Ge7F16 (Cc, monoclinic) by r²SCAN+rVV10 shifted to the HSE06 gap => threshold energy for direct absorption of 1 per micrometer 5.83 eV, calculated energy difference ΔE (absorption onset minus band gap) 0.04 eV, threshold energy for direct absorption of 10 per micrometer 6.20 eV, α_direct at λ = 589 nm 0.00 per μm, limiting efficiency of a 0.5-micrometre-thick solar cell based on the direct absorption spectrum 0.0 %
Se2Br (C2/m) by r²SCAN+rVV10 shifted to the HSE06 gap => 589 nm refractive index for polarization 56° off the c-axis 2.85, principal refractive index at 589 nm (32° from a) 4.50, refractive index along the b axis at 589 nm 4.64
ordered Hf0.5Zr0.5CuGa (P-6m2, hexagonal) by r2SCAN => unscreened Drude plasma energy 2.71 eV, smallest principal value of unscreened ħω_p 1.92 eV, first (lowest) plasmon energy 14.41 eV, solar absorptance αs (opaque) 47 %, T_vis of a 10 nm film 28 %, bandwidth of hyperbolic dispersion 0.01 eV
Sr2ZnSbO6 (I4/m, tetragonal) by r2SCAN => net spin moment 0.10 μB per atom
Ca9In4 (I4/m, tetragonal) by r2SCAN => net spin moment 0.05 μB per atom
La6IrGa2 (Amm2) by r2SCAN => number of electrons in occupied 5d states per La atom 2.2, occupied La 5d band center relative to the Fermi level -1.44 eV, number of electrons in occupied 4f states per La atom 0.1, occupied La 4f band center relative to the Fermi level -1.16 eV, number of electrons in occupied 5d states per Ir atom 7.9, occupied Ir 5d band center relative to the Fermi level -2.62 eV
C9H13N3O5 (P21) by r²SCAN+rVV10 => calculated minimum direct band gap 4.48 eV
La3MgSn12 (P4/mmm, tetragonal) by r2SCAN (remark: metallic, and in good metals electrons carry most of the heat) => ratio of bulk to shear moduli (K/G) 3.59, speed of sound (longitudinal) 3.31 km s⁻¹, transverse speed of sound 1.49 km s⁻¹, average speed of sound 1.68 km s⁻¹, Debye temp. 167 K, minimum lattice thermal conductivity κ_min 0.39 W/m·K